DFT results

Q: What does r2SCAN-D4//ωB97X-D3(BJ) give for the gas-phase dissociative electron attachment e⁻ + SH(OiPr) → SH + OiPr⁻ (remark: not checked against measurements)?
A: The thermochemical threshold at 0 K is 0.72 eV.

Task: estimate the r2SCAN-D4//ωB97X-D3(BJ) result for dissociative electron capture by gaseous C₂HCl₃ to form atomic chlorine and CHClCCl⁻ (a loose cluster of fragments) (parent molecule: trichloroethylene) (remark: not checked against measurements).
Answer: thermochemical threshold at 0 K 1.05 eV

Q: What does B2GP-PLYP-D3(BJ)//ωB97X-D3(BJ) give for the gas-phase reaction of Rh(OAc) with a free electron to produce Rh and the OAc⁻ anion (remark: not checked against measurements; a ground state's spin is unsure; an atom's spin-orbit lowering may be too small)?
A: The thermochemical threshold at 0 K is 0.38 eV.

Q: What does B2GP-PLYP-D3(BJ)//ωB97X-D3(BJ) give for the appearance of B⁺ from gas-phase BI under electron impact (co-products: I + 2 e⁻) (remark: not checked against measurements)?
A: The thermochemical threshold at 0 K is 11.77 eV.